Calculated properties

Compound, Symmetry, Theory, Surface formation energy [J/m²]
(1 1 0) CaTe2O5 surface, P21/c, DFT-r2SCAN, 0.41